crystal, space group, case, method, remark, result, observed
MgPt3, I4/mmm, "neutral Pt-on-Mg antisite, 32-atom cell, Mg-rich", r2SCAN, -, defect formation energy 3.07 eV, -
barium zinc bismuth antimonide BaZnBiSb, "I4/mmm, No. 139", "(100) surface, 11.3-Å-thick slab", HISS, -, calculated band gap 0.00 eV, -
Lu2Ge2O7 (lutetium pyrogermanate), "C2/m, No. 12", "neutral Lu vacancy, relative to the pure elements, supercell of 33 atoms", r2SCAN-L, doubtful: it includes the strain energy of another functional's geometry, defect formation energy 14.82 eV, -
vanadium indium aluminum carbide V4InAlC2, "P-6m2, No. 187", -, PBEsol, -, energy of formation -0.50 eV/atom, -
Ti-Au-Al compound Ti3AuAl2, "Cmmm, No. 65", "(010) surface, 11.7-Å-thick slab", HSE06, -, calculated band gap 0.00 eV, -
Rh-Au compound RhAu4, -, "thin film exposing the (101) face, approximately 10 Å thick, {531} in cubic notation", PBEsol, -, work function 5.39 eV, -
B1 cadmium oxide(001) surface, -, 16.5-Å-thick slab, PBEsol+SOC, doubtful, work function 4.98 eV, -
rock-salt yttrium monosulfide(001) surface, -, 13.6-Å-thick slab, r2SCAN, -, surface energy 0.65 J/m2, -
hafnium germanide Hf2Ge, "I4/mcm, No. 140", "vanadium substitutional on Ge, substituted fraction x = 1/8", r2SCAN+SOC, -, density of states within about 0.4 eV of the Fermi level 0.671 states/eV per atom, -
cesium indium chloride Cs2InCl5, "I4mm, No. 107", -, HSE06, -, bulk modulus 9 GPa, -
cerium titanium germanide CeTiGe, "I4/mmm, No. 139", "(001) surface, 7.9-Å-thick slab", GAM, doubtful, work function 2.58 eV, -
RuO2, P42/mnm, "S substituting for O, 1 in 16", MACE-MPA-0 (machine-learned potential), -, substitution energy 2.00 eV, -
IrSiTe(010) surface, "P21/c, No. 14", 12.5-Å-thick slab, WC, -, ionization energy 4.99 eV, -
LaCuIn, P31m, "Ga substituting for In, 1 in 9", PBEsol, -, substitution energy 0.00 eV, -
magnesium lead tin selenide MgPbSnSe3, "P3m1, No. 156", "(11-20) surface, 4.1-Å-thick slab", HSE06, -, mean distance to the nearest neighbour 2.677 Å; distance between the film's outermost nuclei 2.127 Å; shortest distance between two atoms 2.607 Å, -
La-Fe-Ag compound La5FeAg2, "Pbam, No. 55", "(100) surface, 9.1-Å-thick slab", r2SCAN, -, density of states within about 0.2 eV of the Fermi level 0.963 states/eV per atom, -
actinium cadmium bismuth oxide AcCd2BiO6, "R3, No. 146", "Ga substitutional on Cd (site 2 of 2), substituted fraction x = 1/6", r2SCAN+D3(BJ), "doubtful: the moment doesn't fit the electron count, so bands are partly filled on this k-mesh", calculated widest gap near the Fermi level 1.843 eV; calculated gap between filled and empty levels 0.000 eV, -
Ag (silver), -, "thin film exposing the (311) face, with a thickness of about 10 Å", HSE06, -, calculated band gap 0.00 eV, -
W5Si3-type pentavanadium trisilicide(101) surface, -, 8.4-Å-thick slab, HSEsol, -, calculated band gap 0.00 eV, "bulk V5Si3 (I4/mcm): band gap 0 eV (metallic, no gap)"
LiO (lithium peroxide), "Pnma, No. 62", "(110) surface, 7.9-Å-thick slab", r2SCAN+rVV10, -, electron affinity 2.20 eV, -
rubidium tungsten bromide Rb2WBr6, "Fm-3m, No. 225", "(111) surface, 11.9-Å-thick slab", r2SCAN, -, surface energy 0.09 J/m2, -
Ca-Pd-In compound CaPdIn2, -, "thin film exposing the (001) face, with a thickness of about 8 Å", HSE06, -, work function 3.82 eV, -
calcium lanthanum tin nitride CaLa2SnN, "P2/m, No. 10", "Mn substitutional on Sn, substituted fraction x = 1/6", PBEsol+DMFT, -, largest lasting moment of a d shell in the paramagnet 3.926 μB; largest instantaneous moment of a d shell 3.973 μB, -
Cu3Sn2Bi, P63/mmc, "(10-10) surface, 10.9 Å film", HISS, -, work function 4.50 eV, -
gallium aluminum arsenide Ga4AlAs5, "I-4, No. 82", "Be substitutional on Al, substituted fraction x = 1/4", PBEsol, -, calculated widest gap near the Fermi level 0.803 eV; calculated gap between filled and empty levels 0.000 eV, "Al0.2Ga0.8As (alloy, F-43m): band gap 1.7 eV (film, host layers of quantum well solar cell)"
Ti-Zn-Al-Ga compound Ti4Zn2AlGa5, "Cm, No. 8", -, PET-OMAD-S (machine-learned potential), -, shear modulus (Hill average) 69.00 GPa; Young's modulus (Hill average) 170.2 GPa; highest zone-centre vibration of the computed cell 334.8 cm⁻¹; energy of mixing from Ti2ZnAl3 and Ti2ZnGa3 in the Cmmm structure -2.040 meV/atom; Poisson's ratio (Hill average) 0.234; longitudinal speed of sound in a polycrystal 5.545 km/s, -
TiNbMnRu, P4mm, "(110) surface, 19.3 Å film", LDA, -, work function 4.75 eV, -
SrPdTe, P-6m2, -, HSE06, doubtful, calculated band gap 0.33 eV, -
Cu2GeSe3 (copper germanium selenide), "Cmc21, No. 36", -, HSE06, -, calculated band gap 0.90 eV, Cu2GeSe3 (Imm2): band gap 0.78 eV (direct)
zirconium platinum selenide Zr2Pt3Se10, "C2/m, No. 12", "2D form, 1-layer slab", r2SCAN+rVV10, -, hole mass (harmonic mean over directions) 0.806 m_e, -
La4Te2SeS, "P2/m, No. 10", "neutral La vacancy (next to 1 S, 2 Se and 3 Te), relative to the pure elements, supercell of 32 atoms", HSE06, doubtful: it includes the strain energy of another functional's geometry, defect formation energy 2.08 eV, -
SnGeSi6, P3m1, -, PBEsol, -, density of states within about 0.4 eV of the Fermi level 0.104 states/eV per atom, -